First-principles data

When an isolated pair of neutral Y and Ag atoms (lowest electronic state found, relative to the separate atoms) is calculated with scalar-relativistic CCSD(T) (remark: not checked against measurements; less sure, as one determinant describes the pair poorly), the E_int at R = 1.4 Å is 35.01 eV.

We ran PBEsol ΔSCF on r2SCAN geometries on H at an interstitial site neighboring H at an interstitial site in hafnon (hafnium silicate) (charge 0, atom: Hf with 8 O at 2.12 to 2.26 Å and 2 H at 2.22 Å, 2.2 Å from the defect) (remark: such values missed their lab check, which had only other elements; the frozen core may make Hf's shifts 10 to 20% too large) and found that its ΔBE(Hf 4f) vs. defect-free bulk is 0.14 eV.

We ran transition-state theory on rev-vdW-DF2//r2SCAN+rVV10 on the etch step *NbF2 + *F → NbF3(g) (the Nb is an adatom, and takes F from the terrace) on Nb(110) with 7.3 F per nm² on its terrace (1.23 nm² cell) (remark: not checked against measurements; the products lie above the transition state) and found that its log10 of the rate coefficient for barrier crossing in s⁻¹ at 25 °C is 1.8, its log10 of the rate coefficient for barrier crossing in s⁻¹ at 250 °C is 6.6 and its log10 of the rate coefficient for barrier crossing in s⁻¹ at 600 °C is 9.2.

We ran RPBE//rev-vdW-DF2 on the formation of SiH3* and H* from SiH4* on the Co/Si-terminated CoSi(100) slab with Co preadsorbed at an areal density of 20.5 nm⁻² (1.17 nm² cell) (remark: the barrier may be too low, as DFT didn't follow the whole path) and found that its E_TS relative to the gas-phase reactant is -1.00 eV.